Crystal; Space group; Theory; Compression modulus [GPa]
In₆Al₂O; Fm3̄m, No. 225; DFT-PBEsol; 49
SrLa₂Se₄; Fd3̄m, No. 227; DFT-PBEsol; 44
MgTaN₂; R3̄m, No. 166; DFT-HSE06; 240
MgScIrNi; F-43m; DFT-PBEsol; 138